DFT results

compound & space group & system & functional & remark & relaxation volume ΔV_rel [Å^3] & slope of the defect formation energy versus biaxial strain in the (111) plane (tensile positive) [meV/%] & strain coefficient of the formation energy for uniaxial stress along [100], tension positive [meV/%] \\
\hline
fcc Ir & Fm-3m & substitutional Li (Li(Ir)) & RPBE & the same calculation in PBEsol missed its lab check & -2.5 & 79 & 23 \\